DFT results

r2SCAN+rVV10 gives BiLa₄Te₇ in P4̄m2, no. 115 a first-neighbor distance r(Bi–Te) of 3.20 Å, a minimum Te–Te interatomic distance of 3.20 Å and a first-neighbor distance r(La–Te) of 3.31 Å.
r2SCAN+rVV10 predicts that C₁₄H₂₀CuN₁₀O₈ in P1̄, no. 2 has a first-neighbor distance r(O–H) of 0.97 Å, a first-neighbor distance r(C–H) of 1.07 Å, a first-neighbor distance r(O–N) of 1.24 Å, a first-neighbor distance r(C–N) of 1.33 Å and a first-neighbor distance r(Cu–N) of 1.98 Å.
DFT (r2SCAN) predicts that ClNdO₄W in C2/m, no. 12 has a first-neighbor distance r(W–O) of 1.76 Å, a first-neighbor distance r(Nd–O) of 2.40 Å and a first-neighbor distance r(Nd–Cl) of 2.81 Å.
DFT (r2SCAN) predicts that Hf₃MnTe₂Zr₃ in P6̄2m, no. 189 has a first-neighbor distance r(Hf–Mn) of 2.61 Å and a first-neighbor distance r(Zr–Te) of 2.98 Å.
r2SCAN+rVV10 predicts that BiHgI₆Rb in P312, no. 149 has a first-neighbor distance r(Hg–I) of 3.02 Å, a first-neighbor distance r(Bi–I) of 3.09 Å and a first-neighbor distance r(Rb–I) of 3.58 Å.
DFT (r2SCAN) gives Au₈In₂Sn in Immm, no. 71 a first-neighbor distance r(Au–In) of 2.81 Å, a minimum Au–Au interatomic distance of 2.84 Å and a first-neighbor distance r(Au–Sn) of 2.91 Å.
DFT (r2SCAN) gives NiPt in Cmmm, no. 65 a minimum Ni–Ni interatomic distance of 2.45 Å, a minimum Pt–Pt interatomic distance of 2.60 Å and a first-neighbor distance r(Ni–Pt) of 2.65 Å.
DFT (r2SCAN) gives monoclinic CrO₄Sr a first-neighbor distance r(Cr–O) of 1.63 Å and a first-neighbor distance r(Sr–O) of 2.58 Å.
DFT (r2SCAN) predicts that Sc2Cu2Sn in P4/mbm has a minimum Cu–Cu interatomic distance of 2.48 Å, a first-neighbor distance r(Sc–Cu) of 2.73 Å and a first-neighbor distance r(Cu–Sn) of 2.82 Å.
DFT (r2SCAN) predicts that ordered CaRh₂Sn₀.₅Ge₁.₅ in P4̄m2, no. 115 has a first-neighbor distance r(Rh–Ge) of 2.44 Å, a first-neighbor distance r(Rh–Sn) of 2.58 Å and a first-neighbor distance r(Ca–Rh) of 3.23 Å.
DFT (r2SCAN) gives Cr₄VW₅ in P4/mmm, no. 123 a first-neighbor distance r(W–Cr) of 2.61 Å and a first-neighbor distance r(V–W) of 2.64 Å.
DFT (r2SCAN) predicts that H₆Na₂Pt in Fm3̄m, no. 225 has a first-neighbor distance r(Pt–H) of 1.64 Å and a first-neighbor distance r(Na–H) of 2.58 Å.